Compound, Space group, Theory, Formation energy from the elements [eV/atom]
CaBe2N2, P-3m1, PET-MAD-S 1.6 (machine-learned potential), -1.20